Simulation summary

crystal; space group; theory; energy of mixing from Hf2GeSiO8 and Zr2GeSiO8 in the I-4 structure [meV/atom]
HfZrGeSiO8; I-4, No. 82; DFT (PBE); 0.327